Simulation summary

Compound  Space group  Case  Functional  Remark  Result
reaction Sc(Cp)* → Sc* + (Cp)* on Al/Sc-terminated Al3Sc(111)  -  -  r2SCAN+rVV10//rev-vdW-DF2  the same calculation in rev-vdW-DF2 missed its lab check; a much lower path may exist; DFT didn't follow the whole path  activation barrier relative to the adsorbed reactant 2.22 eV
hexagonal La2O3  P-3m1  C on La's site, charge +3, spin 1, about C1 symmetry, nucleus: O with 4 La at 2.34 to 2.43 Å, 6.4 Å from the atom with the most spin  HSE06 hybrid DFT  a lower, rearranged state exists; not fully relaxed  ¹⁷O HFC principal value A_ii (lowest in magnitude) 0.47 MHz; ¹⁷O HFC principal value A_ii (second largest in magnitude) 0.51 MHz; largest-magnitude principal value of the ¹⁷O hyperfine tensor -8.12 MHz; core spin-polarisation contribution to A_iso(¹⁷O) 2.36 MHz
Ca5Pb3  P63/mcm  r2SCAN structure  LAK  -  average Fermi velocity 2.68 ×10⁵ m/s
neutral H atom interacting with a neutral Sb atom in vacuum  -  lowest-energy electronic solution found, head-on encounter, energy as E_CM  scalar-relativistic PBE0  not checked against measurements  classical turning point at 1 eV 1.226 Å; classical turning point at 3 eV 1.147 Å; classical turning point at 10 eV 0.986 Å; classical turning point at 30 eV 0.778 Å; classical turning point at 100 eV 0.534 Å; classical turning point at 300 eV 0.3573 Å
a-SiO2 with a surface OH coverage of 4.1 per nm²  -  reaction O-[C4H12NSi]* + Ru(dmpd)2 → O-Ru(dmpd)* + [C4H12NSi]dmpd (Ru(dmpd)2 = bis(2,4-dimethylpentadienyl)ruthenium) at a full inhibitor layer of bis(dimethylamino)dimethylsilane (bound by SiMe2(NMe2)2 + H* → SiC4H12N* + C2H7N; 2.1 per nm²), less one molecule per cell,, at a gas pressure of 10 Pa, in a 1.45 nm² simulation cell  transition-state theory on rev-vdW-DF2//r2SCAN+rVV10  not checked against measurements; from a constrained structure, not a true saddle; one patch of a glass that a learned potential made; the final products' energy is unknown; the reference layer relaxed to a lower form; the slab has a lower form; with estimated vibrations  log10(net TOF / s⁻¹) at 150 °C, without competing reactions -49.5; log10(net TOF / s⁻¹) at 250 °C, without competing reactions -40.3; log10(net TOF / s⁻¹) at 350 °C, without competing reactions -34.0
gas-phase reaction GaH2(hmds) → GaH + SiMe3(NHSiMe3)  -  hmds: bis(trimethylsilyl)amido  transition-state theory on ωB97M(2)//PBE0-D3(BJ)  not checked against measurements  common logarithm of the unimolecular rate coefficient in the high-pressure limit (s⁻¹), 200 °C -14.1; common logarithm of the unimolecular rate coefficient in the high-pressure limit (s⁻¹), 300 °C -9.4; common logarithm of the unimolecular rate coefficient in the high-pressure limit (s⁻¹), 400 °C -6.0
aqueous cleavage of the P-O bond of PO(OH)2-OPO(OH)2 (a cluster model of phosphosilicate glass) by HF with H3O⁺  -  3 extra explicit H2O, [preassociated etchant] = 1 M, associative mechanism  LC-ωPBE-D3(BJ)/SMD//B3LYP-D4  this method missed its lab check; the change with temperature is unreliable  log10 of the reaction rate per bond in 1/s from the Eyring equation at 80 °C with the preassociated etchant complex at 1 M 1.6
pristine Mo(110)  -  reaction SiMe3(NHSiMe3) → SiMe3* + NHSiMe3* (SiMe3(NHSiMe3) = hexamethyldisilazane), at a gas pressure of 10 Pa, in a 1.12 nm² simulation cell  transition-state theory on r2SCAN+rVV10  this method missed its lab check on sticking probabilities; from a constrained structure, not a true saddle; with estimated vibrations  activation energy for reaction out of the adsorbed state from the Arrhenius equation at 250 °C 0.10 eV; log10 of the first-order pre-exponential factor for reaction of the adsorbed species in s⁻¹ at 250 °C 13.5; log10 of the rate constant from the adsorbed state in s⁻¹ at 250 °C 12.6; log10 k_r (reverse reaction, k_r in s⁻¹) at 250 °C -1.1; log10(r_fwd / s⁻¹) per site at 250 °C, reverse reaction neglected 4.3
a-InGaO (In:Ga = 3:1)  -  In atom (with a share of the trapped electrons; neighbours O at 2.11, 2.16 and 2.19 Å; nearest metal In at 2.77 Å; 4.14 Å from the defect) at interstitial H (charge -1; as a hydroxyl; nearest metals In at 2.4 Å, In at 2.5 Å, In at 2.6 Å, Ga at 2.9 Å and In at 2.9 Å)  r2SCAN ΔSCF  not checked against measurements; a learned potential made the glass; it may ionize in a larger cell; metals trap two of the electrons, and in HSE06 such forms are almost never as stable as charge +1; without the cell's charged background, about 0.2 eV higher per unit of positive charge  In 3d BE shift vs. mean In BE of the defect-free film -0.55 eV
electron-impact dissociative attachment of CH2FCHF2 gas forming CHF2CH2 and F⁻  -  parent molecule: 1,1,2-trifluoroethane  PBE0-D3(BJ)//ωB97X-D3(BJ)  not checked against measurements  reaction threshold energy from thermochemistry at 0 K 1.40 eV
B(SiCl3)Cl⁺ + Cl + 2e⁻ channel in electron ionization of gaseous B(SiCl3)Cl2  -  -  B2GP-PLYP-D3(BJ)//ωB97X-D3(BJ)  not checked against measurements  reaction threshold energy from thermochemistry at 0 K 12.25 eV
transition state in the aqueous cleavage of the Si-C bond of Si(OH)2F-CH3 (a cluster model of a low-k organosilicate) by HF2⁻  -  3 further explicit waters, etchant at 1 mol/L, direct path with no adduct; at this point: Si-F forms, Si-C breaks and H transfer  B3LYP-D4/C-PCM  -  Si–C distance to the leaving group 2.068 Å; imag. freq. (abs. value) 1010 1/cm; forming Si–F bond distance 1.701 Å; entering group–reaction centre–leaving group angle 85 degrees
monoclinic HfO2  P2_1/c  B_i defect, total spin moment of 1 μB in the 0 charge state and 0 μB in the -1 charge state  r2SCAN meta-GGA  one charge is never the lowest (negative U); such values missed their lab check  relaxation energy in charge state 0, from the equilibrium geometry of charge state -1 1.41 eV; relaxation energy in charge state -1, from the equilibrium geometry of charge state 0 1.07 eV
the gas-phase reaction Ge(OEt)2 → Ge(OH)(OEt) + C2H4  -  -  ωB97M(2)//PBE0-D3(BJ)  not checked against measurements  heat of reaction at 298 K (ΔH, negative if exothermic) 56.8 kJ/mol
Σ5 (001) twist grain boundary in fcc Al  -  -  r2SCAN meta-GGA  this method missed its lab check  excess energy of the grain boundary per unit area 0.483 J m-2; area-normalised excess volume 0.28 Å
interstitial H in amorphous In-Ga oxide (In:Ga = 1:2)  -  180-atom sample no. 7  r2SCAN meta-GGA  a learned potential made the glass; the activation energy is too high, to judge by measurements  minimax barrier for long-range diffusion starting at the lowest-energy site, charge state +1 1.36 eV
the gas-phase dissociation Hf(OMe)3(SMe) → Hf(OMe)2(SMe) + OCH3  -  -  ωB97M-V//ωB97X-D3(BJ)  not checked against measurements  0 K bond dissociation energy 5.19 eV
complex of one oxygen vacancy and 2 fluorine atoms near the a-HfO2/a-InGaZnO4 interface  -  0.0 Å deep in a-HfO2, measured from interface 1  HSE06 hybrid DFT  one site in one model  net spin magnetic moment in charge state +2 0.00 Bohr magnetons
gas-phase dissociative electron attachment e⁻ + AlH(tBu) → AlH + tBu⁻  -  -  CCSD(T)//ωB97X-D3(BJ)  not checked against measurements  reaction threshold energy from thermochemistry at 0 K 1.42 eV
elementary step SiF3CH3* + * → SiF2CH3* + F* on Ir(111)  -  -  optB88-vdW//rev-vdW-DF2  the same calculation in rev-vdW-DF2 missed its lab check  activation barrier relative to the adsorbed reactant 1.13 eV; apparent activation energy relative to the gas-phase reactant 0.74 eV
Al2O3 on (0001)-oriented GaN  -  Ga atom (bonded to 4 N at 1.93 to 1.96 Å; 1.7 Å into the GaN from the interface at the N face (000-1) of GaN) in a stack  PBEsol ΔSCF on HSE06 geometries  atoms' shifts narrowly missed their lab check; one small model of the interface; the glass has partly ordered  Ga 2p CLS vs. mean BE inside GaN 0.12 eV; initial-state ΔBE(Ga 2p) vs. mean line in the GaN interior 0.05 eV; final-state contribution to the Ga 2p core-level shift relative to the mean line inside the GaN 0.07 eV
La3TlC  Pm-3m  r2SCAN structure  LAK  -  ballistic conductance per unit area across the (001) plane 0.180 ×10¹⁵ S/m²; ballistic conductance per unit area across the (110) plane 0.179 ×10¹⁵ S/m²; ballistic conductance per unit area across the (111) plane 0.181 ×10¹⁵ S/m²
Ce in place of Al at the 180° domain wall on (10-10) in wurtzite AlN  -  the zigzag inversion boundary IDB*, charge +1, one defect per 93 Å² of wall  LDA on r2SCAN+rVV10 geometries  not checked against measurements; uncorrected for its images' field, which can attract the wall  defect–wall interaction energy, with attraction counted as positive 0.112 eV; absolute difference in defect energy between the two domains 0.000 eV
amorphous Al2O3 with 7.2 OH per nm²  -  reaction [C6H6N]* + GaMe3 → Me* + [C6H6N]GaMe2 (GaMe3 = trimethylgallium) at a full inhibitor layer of aniline (bound by aniline + OH* → C6H6N* + H2O; 4.5 per nm²), less one molecule per cell,, 1.11 nm² cell  r2SCAN+rVV10  an unconfirmed saddle; one patch of a glass that a learned potential made; the slab has a lower form  Ga–N distance between the reacting atoms in the transition state 2.08 Å; C–Al distance between the reacting atoms in the transition state 2.20 Å; Ga–C distance between the reacting atoms in the transition state 2.20 Å; N–Al distance between the reacting atoms in the transition state 1.88 Å